DFT results

HSE06 on r2SCAN geometries gives a Ga atom (bonded to 4 O; 2.16 Å from the defect) at an O vacancy (charge +2; the missing O was bonded to 1 In and 2 Ga; nearest metals Ga at 2.2 Å, In at 2.6 Å, Ga at 3.0 Å, Zn at 3.4 Å and In at 3.5 Å) in amorphous indium gallium zinc oxide with an atomic ratio of In:Ga:Zn = 1:3:2 (remark: such values missed their lab check; a learned potential made the glass; includes a lasting rearrangement of the glass) a quadrupole interaction constant C_Q of the ⁷¹Ga nucleus of 14.2 MHz.

r2SCAN-D4//ωB97X-D3(BJ) gives the gas-phase reaction between MoO<sub>2</sub>Cl<sub>2</sub> and SiF<sub>2</sub> yielding the insertion product MoO<sub>2</sub>(SiClF<sub>2</sub>)Cl (remark: the same calculation in ωB97M-V missed its lab check on activation energies; a lower saddle may exist) a singlet TS enthalpy relative to isolated reactants (T = 298 K) of -4.5 kJ/mol.